DFT results

Ir2CoNi in I-4m2 was studied in GGA-PBEsol, where its C13 equals 238.3 GPa, its C33 equals 535.0 GPa, its C44 equals 219.7 GPa, its Poisson's ratio (Voigt–Reuss–Hill average) equals 0.274, its longitudinal acoustic velocity (polycrystalline average) equals 5.707 km/s and its isotropic aggregate V_S equals 3.185 km/s. Mn4RhCo3 in I4/mmm was studied in GGA-PBEsol, where its C13 equals 173.6 GPa, its C33 equals 312.5 GPa, its C44 equals 139.6 GPa, its maximum spin magnetic moment on a single atom equals 2.890 μ_B, its Poisson's ratio (Voigt–Reuss–Hill average) equals 0.292 and its longitudinal acoustic velocity (polycrystalline average) equals 6.377 km/s.